Computed values

Q: What does r2SCAN meta-GGA give for cubic ordered Cs0.5K0.5TlF3 (space group No. 216) (no spin)?
A: The average volume per atom is 21.5 Å³ per atom.

Q: What does r2SCAN+U give for Pb2Mn2O5 (space group Pnma)?
A: The ρ is 8.32 g/cc and the E_hull (compound itself excluded from the hull) is 50 meV per atom.

Task: estimate the r2SCAN meta-GGA result for hexagonal LaPd3Ge2 (space group No. 191).
Answer: average volume per atom 18.7 Å³ per atom

Experiment gives KPO3 (phase not stated) a density of 2.45 g/cm³ (293 K).
Q: What does r2SCAN meta-GGA give for KPO3 (space group R3m)?
A: The ρ is 2.45 g/cc, the E_hull (compound itself excluded from the hull) is 61 meV per atom and the energy of cohesion is 4.94 eV/atom.